Computed values

According to MS0, LuBr3 [P63/m, no. 176] (remark: doubtful) has an electron effective mass of 1.07 mₑ.
At the mTASK level, CuNCO [P21/m] shows an electron effective mass of 1.83 mₑ.